DFT results

Q: What does DFT-HSE06 give for the Va_{O}–Va_{O} pair in MgO (charge +1, spin 1/2, about D2h symmetry, nucleus: Mg with 4 O at 2.05 to 2.11 Å, 3.03 Å from the atom with the most spin, mean of 2 alike) (remark: the isotropic part lacks core polarization)?
A: The smallest-magnitude principal value of the ²⁵Mg hyperfine tensor is 13.3 MHz, the ²⁵Mg A-tensor eigenvalue ranked second by absolute value is 17.0 MHz and the ²⁵Mg principal hyperfine coupling constant of largest magnitude is 18.6 MHz.